First-principles data

formula	method	remark	thermodynamic threshold (T = 0 K) [eV]
gas-phase dissociative ionization e⁻ + SiF(OMe) → SiF⁺ + OCH3 + 2 e⁻	CCSD(T)//ωB97X-D3(BJ)	not checked against measurements	12.38
gas-phase negative-ion formation process CaF + e⁻ → F⁻ + Ca	r²SCAN-D4//ωB97X-D3(BJ)	not checked against measurements	2.61